PBE gives SrCaFeNbO6 (space group F-43m) (at 20 GPa) (remark: doubtful) a density of states within about 0.2 eV of the Fermi energy of 0.349 states/eV per atom, a spin polarization P close to the Fermi level of -100 % and a largest local magnetic moment (spin contribution) of 0.909 μB. PBE gives sinoite (N2OSi2) (uniaxial strain ∥ [010]: +2.4%) a min. optical phonon freq. at Γ (imag. as negative) of 166.1 cm-1, an average ε_∞ of 3.362 and an orientationally averaged refractive index in the long-wavelength limit of 1.833. Experiment gives unstrained N2OSi2 (sinoite, Cmc21) a refractive index of 1.855 (at 589 nm, greatest principal value). PET-OMAD-S (machine-learned potential) predicts that Cd5Se2Te3 (space group R3m) has a mean atomic volume of 31.7 Å^3/atom. PBE predicts that HfN4Si2 (space group Cc) (uniaxial strain ∥ [100]: -2.4%) has a harmonic average of the effective mass of holes over crystal directions of 2.277 m_e, a strain energy E_s of 5.281 meV atom⁻¹ and a uniaxial stress (tension positive) of -6.523 GPa. PET-OMat-S+D3(BJ) (machine-learned potential) predicts that As7In8P (space group R3) (uniaxial [1-100] strain of +1.5%, laterally clamped) has a strain energy E_s of 1.522 meV atom⁻¹ and a uniaxial stress (tension positive) of 1.270 GPa. r2SCAN gives AlCTa2 (space group R-3m) a density of states within about 0.2 eV of the Fermi energy of 0.646 states/eV per atom and a mean carrier speed at the Fermi energy of 4.220 10⁵ m/s. MACE-MPA-0 (machine-learned potential) predicts that Cd2MgS5Zn2 (space group R3m) has a mean atomic volume of 23.2 Å^3/atom. PBE gives Hg2SSe (space group P3m1) (-1% biaxial strain in the (0001) plane) (remark: without LO-TO splitting) a highest Γ-point phonon frequency of 229 cm-1. PET-MAD-S 1.6 (machine-learned potential) predicts that O6Pb2SnZr (space group P4mm) (+1% (110) biaxial strain) has a mean atomic volume of 14.4 Å^3/atom. GW (G0W0 from PBEsol) predicts that NaNbSe2 (space group P6_3/mmc) has a calculated bandgap energy of 0.81 eV. PBEsol predicts that MoO6W (space group P4cc) (+2% (110) biaxial strain) has a calculated bandgap energy of 0.34 eV. HSE06@PBE predicts that Al2SeS (space group P3m1) has a calculated bandgap energy of 1.92 eV.